Simulation summary

Within r2SCAN, Li8BaAg4 (I4/mmm, #139) is found to have a lightness (L*) of 92, a CIELAB a* of 0.00, a CIELAB b* of 5 and a C*_ab of 5.